First-principles data

Al3B2As5 (I-4m2), (100) surface, 7.4 Å film by HISS => ionization potential 5.5 eV
CdInSbS (R3m, no. 160), (11-20) facet, 4.4 Å thick by HSEsol => ionization potential 5.8 eV
ordered KHgAs0.5Sb0.5 (P3m1, no. 156), (11-20) facet, 4.7 Å thick by r²SCAN => ionization potential 3.4 eV
SnZrO3 (R-3, no. 148), ultrathin sheet, 2 layers thick by r²SCAN+rVV10 => ionization potential 5.3 eV
GaB2P3 (Imm2, no. 44), (100) facet, 5.1 Å thick by HISS => ionization potential 6.4 eV
ordered Ga0.2Al0.8P0.4As0.6 (I-4m2, no. 119), (100) facet, 4.0 Å thick by GAM => ionization potential 5.5 eV
RhGaSe3, sheet by HSE12s => ionization potential 6.1 eV
GaSF, neutral Va_Ga in a sheet, 48 atoms per supercell by GGA-PBEsol (remark: doubtful) => ionization potential 6.6 eV